DFT-PBEsol predicts that AlIn2Y3 in P4/mmm, tetragonal has a volume per atom of 24.5 Å³/atom.
DFT-r2SCAN predicts that CaC2N2Se2 in C2/c, monoclinic has a volume per atom of 18.9 Å³/atom.
r2SCAN+D3(BJ) gives InCu3Mg4 in P4/mmm, tetragonal a volume per atom of 16.4 Å³/atom.
MACE-MPA-0 (machine-learned potential) gives Al3Ga2N5 in R3m, rhombohedral a volume per atom of 11.1 Å³/atom.
DFT-r2SCAN predicts that CaPtPb2O6 in Cmmm (+1.5% uniaxial strain along [100]) has a volume per atom of 14.2 Å³/atom.
EAM (force field) gives Ni2PdCo in R3m, rhombohedral ((0001)-plane biaxial strain: +1.2%) a volume per atom of 12.3 Å³/atom.
DFT-HSE06 gives Zr2N in P-3m1, trigonal a volume per atom of 16.3 Å³/atom.
DFT-r2SCAN predicts that BaAlF6 in Fm-3m has a volume per atom of 21.2 Å³/atom.